Calculated properties

tetragonal MnCoZn₂ (I4/mmm, tetragonal), (100) facet, slab thickness = 5.5 Å
functional: r²SCAN
E_vac − E_F: 4.16 eV

Sc2CrSbO8 (Cmmm), neutral Sb-on-Sc antisite, 24-atom cell
functional: LDA
net magnetic moment of the simulation cell (spin only): 4 Bohr magnetons
max. atomic spin moment m_s: 1.966 Bohr magnetons

ZnPo (F-43m), (110) surface, 15.5 Å film
functional: optB86b-vdW
E_vac − E_CBM: 4.41 eV

monoclinic GaAl₂In₂BP₆ (Cm, monoclinic)
functional: r²SCAN
m_h* (harmonic average over directions): 0.335 m₀

monoclinic ordered Cs₀.₄Li₀.₆At (C2/m, monoclinic), Mn_{Li} defect (6-fold site), on 1 of 9 sublattice sites
functional: HSE06
substitution energy E_sub: 2.48 eV

triclinic ScPS₄ (P1̄, triclinic), nanosheet, 1 layer thick
functional: LDA
m_h* (harmonic average over directions): 2.035 m₀

orthorhombic Ta₃B₄ (Immm, orthorhombic), Cu_{Ta} defect (7-fold site), on 1 of 15 sublattice sites
functional: HSE06
substitution energy E_sub: 2.75 eV

tetragonal MnGaGe (P4/nmm, tetragonal), Al_{Ge} defect, on 1 of 8 sublattice sites
functional: PBEsol
substitution energy E_sub: -0.15 eV